DFT results

VS (Cmcm, #63) | r2SCAN+D4 | largest atomic moment: 2.21 μB | magnetisation: 0.00 T | lead of parallel spins over the best other order: -352 meV per magnetic atom
AlTl3F6 (C2/m, #12) | DFT (r2SCAN) | net magnetic moment: 0.0 μB/atom
ZnVSiO4 (Imma) | r2SCAN+U | largest atomic moment: 2.16 μB | magnetisation: 0.00 T | lead of parallel spins over the best other order: -215.5 meV per magnetic atom
AlBa3Sb3 (Cmce, #64) | r2SCAN+rVV10 | density: 4.96 g/cm³ | energy above competing phases: -29 meV/atom | cohesive energy: 3.82 eV/atom; vs experiment: density = 4.998 g/cm³ (orthorhombic, calculated from the unit cell, X-ray diffraction)
Li2C2O4 (P-1, #2) | hybrid DFT (HSE06) | calculated band gap: 5.1 eV
MoF3 (Pm-3m, #221), transition: Néel | r2SCAN+U fit to orders, Monte Carlo | Néel temperature by the fit to orders: 256 K; vs experiment: MoF3 (rhombohedral VF3 type): Néel temperature = 185 K
Fe2Na2OSe2 (I4/mmm, #139) | hybrid DFT (HSE06) | calculated least direct gap: 2.79 eV
In2NiBa (Cmcm, #63) | DFT (r2SCAN) | bulk modulus: 47 GPa
BiNd2LiO6 (P21/c, #14) | DFT (r2SCAN) (remark: 4f moments left out) | net magnetic moment: 0.0 μB/atom
MnPdP (P-62m) | DFT (r2SCAN) | volume: 15 Å³/atom
TaFeO4 (P2/c, #13) | DFT-PBE | volume: 11 Å³/atom
Mn2CsSbS (I4mm, #107), transition: Néel | r2SCAN+rVV10 fit to orders, mean field | mean-field Néel temperature by the fit to orders: 1371 K
BaZnO2 (I-42d) | hybrid DFT (HSE06) | calculated least direct gap: 3.93 eV
ThCl2F2 (C2/m, #12) | DFT (r2SCAN) | calculated band gap: 3.9 eV
YGeNbO6 (P312, #149) | DFT (r2SCAN) | volume: 12 Å³/atom
Mg2P2O7·2H2O (C2, #5) | DD-r2SCANH | calculated band gap: 10.1 eV
VZr5Sb3 (P63/mcm, #193) | DFT-PBE | density: 7.60 g/cm³ | energy above competing phases: 111 meV/atom | cohesive energy: 5.44 eV/atom | states at Fermi level: 1.15 per eV per atom
NiMn8Cl18 (P-3m1) | r2SCAN+U | largest atomic moment: 4.49 μB | magnetisation: 0.73 T | lead of parallel spins over the best other order: -15 meV per magnetic atom
SiH2Te (P21/c, #14) | r2SCAN+D4 | net magnetic moment: 0.0 μB/atom
Mn4Ge (I4/m, #87) | DFT (r2SCAN) | largest atomic moment: 3.56 μB | magnetisation: 0.00 T | size of the spin polarisation at Fermi level: 0.0 % | lead of parallel spins over the best other order: -188 meV per magnetic atom
Ca5As2Te (I4/mcm, #140) | DFT-PBE | density: 3.44 g/cm³ | cohesive energy: 3.36 eV/atom | states at Fermi level: 0.21 per eV per atom
Lu4Cu3AuO12 (Pm) | DFT (r2SCAN) | density: 8.93 g/cm³ | energy above competing phases: 35 meV/atom | cohesive energy: 5.52 eV/atom
ordered Na0.5Li0.5N3 (P-1, #2) | DFT (r2SCAN) | shear modulus: 13 GPa | Young's modulus: 34 GPa
AlZnNd2 (Fm-3m, #225) | DFT (r2SCAN) (remark: 4f levels left out) | calculated band gap: 0.0 eV